DFT results

[PBEsol ΔSCF on HSE06 geometries] nitrided GeO2 layer on (001)-oriented Ge, Ge atom (bonded to 1 F at 1.75 Å and 3 Ge at 2.40 to 2.44 Å; bonded to the added F; 1.1 Å into the Ge from the interface) at a Ge dangling bond (backed by three Ge) with added F (charge 0; 0.7 Å into the Ge from the interface) in a stack (remark: atoms' shifts narrowly missed their lab check; one small model of the interface): Ge 2p core-level shift relative to the same atom in the defect-free structure = 0.58 eV, Ge 2p initial-state shift referenced to the same atom without the defect = 0.38 eV, final-state (screening) contribution to the Ge 2p binding energy shift relative to the same atom in the defect-free structure = 0.20 eV
[r²SCAN ΔSCF] diamond-cubic Ge [Fd-3m], N on Ge's site next to a vacancy of Ge, at the measured lattice, charge -1, atom: Ge with 3 Ge at 2.49 to 2.50 Å, 2.0 Å from the defect (remark: such values missed their lab check; the ground state's spin is unsure; one k-point can split like atoms by about 0.3 eV): Ge 2p core-level shift relative to the perfect crystal = -0.98 eV, initial-state component of the germanium 2p XPS chemical shift, referenced to the defect-free host = -0.96 eV, final-state term of the Ge 2p CLS (referenced to the defect-free bulk) = -0.02 eV